compound	case	functional	remark	computed thin-slab E_g including surface states in the adsorbed-product state [eV]
clean Si(001)-2×1	reaction SiH3Cl(g) → SiH2Cl* + H* (dissociative adsorption) at facing atoms of two dimer rows (bare Si and bare Si), 2.36 nm² cell	HSE06-D3(BJ)//r2SCAN+rVV10	its electronic state is in doubt; its k-points omit Γ, so the gap may be too wide	0.60